formula; symmetry; system; theory; remark; formation enthalpy [eV]
ordered In0.125Ga0.875N; P3m1; neutral vacancy on the nitrogen sublattice (site 3 of 8), 48-atom cell, from the pure elements; DFT (LDA); -; 4.2
ordered Sn0.2Ge0.8Se0.2Te0.8; Cm; neutral vacancy on the tellurium sublattice (site 2 of 4), 30-atom cell, from the pure elements; r2SCAN+rVV10; doubtful: it includes the strain energy of another functional's geometry; 3.0